## CaPb3Te4 (space group R-3m)
r2SCAN+rVV10 results
E_f: -0.83 eV atom⁻¹